Computed values

With transition-state theory on HSE06-D3(BJ)//r2SCAN+rVV10, we obtain for tricarbonyl(trimethylenemethane)ruthenium adsorbed on a full inhibitor layer of butylphosphonic acid (bound by BuPO3H2 + H* → PC4H10O3* + H2; 5.1 per nm²), less one molecule per cell, on Si(100)-(2×1), with one H on each dimer atom (1.18 nm² cell) (remark: not checked against measurements; with estimated vibrations) a log10 of the rate constant of molecular desorption in s⁻¹ (150 °C) of 12.4.